formula  space group  case  functional  remark  result
diamond cubic Si  -  aluminum-aluminum pair (Al_Si–Al_Si), charge -1, spin 1/2, about D3d symmetry, nucleus: Si with 4 Si at 2.34 to 2.36 Å, 3.89 Å from the atom with the most spin, mean of 12 alike  HSE06 hybrid DFT  the isotropic part lacks core polarization  isotropic hyperfine constant a(²⁹Si) 1.27 MHz; anisotropic ²⁹Si hyperfine constant b (A∥ = a + 2b) 0.12 MHz
polar orthorhombic (Pca21) ZrO2  -  (001) film at +2% biaxial strain, single domain, axis 1 the long one and 3 along the polarization as counted from fluorite  DFT-LDA  not checked against measurements  effective thin-film piezoelectric coefficient d33,f (substrate-clamped, along the surface normal) -6.95 pm/V
F⁻-facilitated Si–Si hydrolysis step in aqueous silicon etching (cluster model SiH2(SiH3)-SiH3)  -  3 further explicit waters, etchant at 1 mol/L, direct path with no adduct  ωB97M-V/SMD//B3LYP-D4  this method missed its lab check; rough, as its top isn't a saddle  gas-phase electronic energy term in the Gibbs free energy barrier ΔG‡ at 25 °C 15.6 kJ mol⁻¹; solvation contribution to the Gibbs free energy of activation (implicit solvent, 25 °C) 47.6 kJ mol⁻¹; zero-point component ΔE_ZPE of the Gibbs activation energy at 25 °C -2.6 kJ mol⁻¹; thermal enthalpy contribution to the Gibbs free energy of activation at 25 °C 0.6 kJ mol⁻¹; -TΔS term in the Gibbs free energy barrier at 25 °C 48.5 kJ mol⁻¹
pristine W(110)  -  reaction [C2H3O2]* + HfCpCl3 → Cl* + [C2H3O2]Hf(C5H5)Cl2* (HfCpCl3 = trichloro(cyclopentadienyl)hafnium) at a full inhibitor layer of acetic acid (bound by AcOH → C2H3O2* + ½ H2; 7.4 per nm²), less one molecule per cell,, 1.48 nm² cell, gas at 10 Pa  transition-state theory on rev-vdW-DF2//r²SCAN+rVV10  not checked against measurements; a product has no bond to the surface, and might desorb; an unconfirmed saddle; the product can fall back, so it assumes a further step that takes 1 s; with estimated vibrations  common logarithm of the net per-site reaction rate in s⁻¹ at 150 °C, competition from other reactions ignored -27.8; common logarithm of the net per-site reaction rate in s⁻¹ at 250 °C, competition from other reactions ignored -22.9; common logarithm of the net per-site reaction rate in s⁻¹ at 350 °C, competition from other reactions ignored -19.4
CCCHCHCHCC(a) → CCCHCCHCC(a) + H(a) on the Ru(10-15) facet  -  -  rev-vdW-DF2  not checked against measurements  energy change of the surface reaction, each species adsorbed on its own -0.13 eV
acidic Si–O hydrolysis (cluster: Si(OH)3-OSi(OH)3, model for: SiO2, etchant: aq. H3O⁺)  -  no further explicit waters, etchant at 1 mol/L, associative path  ωB97M-V/SMD//B3LYP-D4  this method missed its lab check; the change with temperature is unreliable; with so few waters the separated reactants lie too high, so the etchant seems too reactive  Gibbs free energy barrier at 80 °C (largest rise from the reactants or any preceding minimum) 87.2 kJ mol⁻¹; lg(k/s⁻¹) per bond from Eyring theory at 80 °C and c(etchant) = 1 mol/L 0.0; Gibbs free energy barrier at 160 °C (largest rise from the reactants or any preceding minimum) 87.2 kJ mol⁻¹; lg(k/s⁻¹) per bond from Eyring theory at 160 °C and c(etchant) = 1 mol/L 2.4
cleavage of fluorine from surface-bound Al(CH3)3F, with Al(CH3)3 and F both staying adsorbed, on RuAl(100) terminated by aluminum  -  -  harmonic transition-state theory on optB88-vdW//rev-vdW-DF2  the same calculation in rev-vdW-DF2 missed its lab check on barriers  log10 of the forward rate coefficient in s⁻¹ at 200 °C 8.9; log10 of the forward rate coefficient in s⁻¹ at 300 °C 9.7; log10 of the forward rate coefficient in s⁻¹ at 400 °C 10.2; common logarithm of the rate constant of the back reaction in s⁻¹ per site, at 300 °C and unit coverages 10.1
Mo(cyclo[CCHCHCHCHCH])(C6H6) adsorbed on Mo/N-terminated β-Mo2N(001)  -  -  r²SCAN+rVV10//rev-vdW-DF2  the same calculation in rev-vdW-DF2 missed its lab check  formation energy, ΔE_form, using solid Mo, CH4 gas and H2 gas as references 11.35 eV
[FeF2(H2O)4]⁺(aq) + F⁻(aq) ⇌ [FeF3(H2O)3](aq) + H2O  -  -  ωB97M-V/SMD//B3LYP-D4 with 12 explicit outer waters  this method missed its lab check; the method's mean absolute error on like measurements is 1.8 log units  log stability constant (log₁₀ K) at 25 °C 2.5; standard Gibbs free energy change for the reaction at 25 °C -14.5 kJ mol⁻¹
SiI3OC(CH3)(CHC(CH3)(O))(a) fragmentation to acac(a) + SiI3(a) on (111)-oriented NiSi2 with a terminating layer of Si  -  acac: acetylacetonate  rev-vdW-DF2  this method missed its lab check; only an estimate, as no saddle converged  apparent activation energy relative to the gas-phase reactant -1.27 eV
isolated neutral Si–Zn diatomic system  -  lowest electronic state found, relative to the separate atoms  scalar-relativistic ωB97M-V  not checked against measurements  interaction potential at an internuclear distance of 1.1 Å 40.28 eV; interaction potential at an internuclear distance of 1.2 Å 26.79 eV; interaction potential at an internuclear distance of 1.3 Å 17.91 eV; interaction potential at an internuclear distance of 1.4 Å 11.86 eV; interaction potential at an internuclear distance of 1.5 Å 7.670 eV; interaction potential at an internuclear distance of 1.6 Å 4.764 eV
L12 Cu3Pt  -  -  r²SCAN + Boltzmann transport  this method missed its lab check  electron mean free path λ at 295 K, from the ρλ product and the phonon-limited resistivity 28.0 nm; current-weighted average mean free path of electrons at 295 K 30.9 nm
SiO2 on 4H-SiC(0001) and (000-1) (model 4)  -  C atom (bonded to 1 H at 1.11 Å and 3 Si at 1.82 to 1.86 Å; bonded to the added H; 1.4 Å into the 4H-SiC from the interface at the Si face (0001) of 4H-SiC) at a regular C-C bond with added H (charge 0; spin moment 1 μB; 1.0 Å into the 4H-SiC from the interface at the Si face (0001) of 4H-SiC) in a stack  r²SCAN ΔSCF on HSE06 geometries  atoms' shifts narrowly missed their lab check; one small model of the interface; the mean of any spin-split line; the passivant doesn't stay bonded at the defect; the named bond stays whole, and another breaks  C 1s binding energy minus its average over interior sites of the 4H-SiC without the defect -0.34 eV
SiO2(101) (α-cristobalite, 4.9 single silanols/nm²)  -  band of the torsion of NH2 bonded to Hf (mixed with the motion of the slab's own bonds; one mode per cell) at the reacting site after the step O-HfCl3* + NH3 → O-HfCl2(NH2)* + HCl (earlier: HfCl4 binds at O-H and loses Cl as HCl), 1.6 nm² cell  DFT (PBEsol)  not checked against measurements; the product may have lower forms; less sure, as it couples to atoms that were held  per-cell infrared absorption intensity for light polarized normal to the surface 5.2 km/mol
reaction tmeda* → CH3N(CH3)CH2CHN(CH3)CH3* + H* on Co(0001)  -  tmeda: tetramethylethylenediamine  rev-vdW-DF2  not checked against measurements  energy change of the surface reaction, each species adsorbed on its own -0.25 eV
distorted cubic TaN(100) without adsorbates  -  N atom (bonded to 2 H, and to 2 Ta of the surface) of intact adsorbed NH2, coverage 0.65 per nm²  r²SCAN ΔSCF on r²SCAN+rVV10 geometries  its lab check passed, but had no case like this; the thin slab distorts; the surface is metastable, as it has a lower form; the slab is probably too thin, so it may be 0.4 eV off  BE(N 1s) relative to the Fermi edge with single-line experimental calibration 398.60 eV; binding energy offset of the nitrogen 1s photoemission peak from the substrate's own peak 0.18 eV; N 1s initial-state shift vs. the substrate line -1.16 eV; N 1s final-state shift vs. the substrate line 1.34 eV
zinc-blende SiGe  F-43m  vacancy of Si next to interstitial H, an ordered alloy, charge -2, spin 1/2, about Cs symmetry, nucleus: Si with 4 Ge at 2.40 Å, 6.22 Å from the atom with the most spin, mean of 2 alike  HSE06 hybrid DFT  the isotropic part lacks core polarization  ²⁹Si HFC A_xx (principal value of smallest magnitude) -5.34 MHz; intermediate-magnitude principal value of the ²⁹Si hyperfine tensor -5.63 MHz; largest-magnitude principal value of the ²⁹Si hyperfine tensor -8.44 MHz
gas-phase reaction AsMe3 → AsMe2 + Me  -  -  r²SCAN-D4//PBE0-D3(BJ)  -  BDE_298 250.1 kJ mol⁻¹
a free-standing (011) film of 8 cation layers cut from polar orthorhombic (Pca21) Hf0.5Zr0.5O2  -  polar axis c, Hf and Zr in alternate planes, with 2 × (OH⁻ added on the positive face and H⁺ added on the negative face) per 37 Å² cell  LDA on r²SCAN+rVV10 geometries  not checked against measurements; sensitive to the arrangement of H  vacuum level difference between the polar faces (positive minus negative) 0.80 eV
bare (100) face of TiN  -  MoO2Cl2 adsorbed on a full inhibitor layer of trimethoxy(phenyl)silane (bound by SiPh(OMe)3 → SiC8H11O2* + CH3O*; 1.1 per nm²), 1.78 nm² cell  transition-state theory on optB88-vdW//r²SCAN+rVV10  not checked against measurements; its electronic state is in doubt; with estimated vibrations  activation energy for molecular desorption from the Arrhenius equation at 400 °C 4.68 eV; 250 °C rate constant for desorption as the intact molecule, as log10(k/s⁻¹) -26.0; 400 °C rate constant for desorption as the intact molecule, as log10(k/s⁻¹) -15.9; 550 °C rate constant for desorption as the intact molecule, as log10(k/s⁻¹) -9.5
isolated neutral La–Hg diatomic system  -  lowest electronic state found  scalar-relativistic r²SCAN  -  HOMO level at 0.4 Å separation -5.03 eV; HOMO level at 0.45 Å separation -3.83 eV; HOMO level at 0.5 Å separation -3.61 eV; HOMO level at 0.6 Å separation -5.24 eV; HOMO level at 0.7 Å separation -2.36 eV; HOMO level at 0.8 Å separation -3.21 eV
tetragonal perovskite TiBaO3  -  interstitial nickel (Ni_i)  DD-RSH-CAM  the perfect host is probably unstable at 0 K; not converged with the cell's size; a lower state may be missing; less sure for a partly filled d or f shell; a charge may not be stable; this method missed its lab check  (+3/+4) level relative to the valence band maximum 0.06 eV; (+3/+4) level's depth below the conduction band minimum 4.28 eV
gas-phase reaction WCl5 + SiH(NH2)3 → WHCl4 + SiCl(NH2)3  -  second reactant: a molecular model of a hydride on nitride; surface modeled: silicon nitride  ωB97X-D3(BJ)  another of the model's groups binds in the highest saddle, which may lie too low  Δ‡S at 298 K and 1 bar (doublet PES, referenced to separated reactants) -210.3 J/(mol K); change in zero-point energy on going from the free reactants to the doublet transition state 15.1 kJ mol⁻¹
substrate-free 1L 1T-ZrS2 containing an intralayer Zr interstitial  -  -  HSE06 hybrid DFT  a further charge may be stable  charge state with the lowest formation energy at midgap E_F 2 e; most positive stable charge state 2 e; stable charge state, min. 0.00 e
carbon-depositing step CCHCHCC* → CHCHCC* + C* on mixed aluminum/iridium-terminated IrAl(110)  -  -  harmonic transition-state theory on RPBE//rev-vdW-DF2  the barrier may be too low, as DFT didn't follow the whole path  log10 of the forward rate coefficient in s⁻¹ at 200 °C -5.4; log10 of the forward rate coefficient in s⁻¹ at 300 °C -2.2; log10 of the forward rate coefficient in s⁻¹ at 400 °C 0.2; common logarithm of the rate constant of the back reaction in s⁻¹ per site, at 300 °C and unit coverages 7.0
gaseous TaH⁺  -  cation of: tantalum monohydride  ωB97M-V//ωB97X-D3(BJ)  -  ground-state multiplicity 4
cubic diamond (C)  -  ruthenium substitutional (Ru_C), neutral  PBEsol (partly with r²SCAN force constants) + T-matrix and Boltzmann transport  the same calculation in r2SCAN missed its lab check; from a small supercell, whose images affect the defect strongly  number density of defects degrading the 300 K lattice thermal conductivity by 10% 1.5e+18 cm⁻³; number density of defects degrading the 300 K lattice thermal conductivity by 50% 2.2e+19 cm⁻³
7 at.% F-doped silica glass (SiOF) modeled as Si36F8O68  -  reaction Si-F + H2 → Si-H + HF of one molecule with one Si-F bond, at one 1.58 Å bond picked as typical, with the attacked Si bonded to F at 1.58, O at 1.60, O at 1.61 and O at 1.61 Å, and the leaving F to 1 Si  PBE0-D3(BJ) on r²SCAN+rVV10 geometries  the glass is a bond-switching model  calculated HOMO–LUMO gap at Γ of the initial molecule-free cell 8.46 eV; calculated Γ-point electronic gap of the cell in the initial state (molecule in place, not yet reacted) 8.52 eV; calculated zone-center band gap of the transition-state supercell 8.43 eV; calculated band gap E_g of the simulation cell (Γ point, product) 8.51 eV
isolated neutral Nb–I diatomic system  -  lowest electronic state found, classical scattering by the repulsive part of the potential, by centre-of-mass energy  scalar-relativistic PBE0  not checked against measurements  σ_MT(E = 100 eV) 5.72 Å²; σ_MT(E = 300 eV) 3.55 Å²; σ_MT(E = 1000 eV) 1.92 Å²; σ_MT(E = 3000 eV) 1.03 Å²
NH3 on unpassivated, bare Cu(100)  -  coverage 0.99 per nm², intact  r²SCAN+rVV10  -  d_min(N_ads-Cu_surf) 2.07 Å; largest change in d(N–H) from the free to the adsorbed molecule 0.003 Å
vitreous Y2Si2O7  -  reaction Y-O + H2O → Y-OH + H-O of one molecule with one Y-O bond, at one 2.31 Å bond picked as typical, with the attacked Y bonded to 7 O, and the leaving O to 1 Si and 2 Y at angles of 87° and 127° to the bond  rev-vdW-DF2 on r²SCAN+rVV10 geometries  the same calculation in r2SCAN+rVV10 missed its lab check on reaction energies; a learned potential made the glass; other bonds change too; the search is unsure in glasses with a metal; the attacked bond doesn't fully break  ΔE_r with respect to the isolated gas molecule and the empty glass host (exothermic if < 0) 0.13 eV
gaseous Ti(OMe)2  -  name: dimethoxotitanium  ωB97X-D3(BJ)  -  q_Hirshfeld(Ti) 0.50 e; net Hirshfeld charge per methoxo group -0.25 e; spin population (Hirshfeld) of the titanium atom 1.96; Hirshfeld spin population on each methoxy ligand 0.02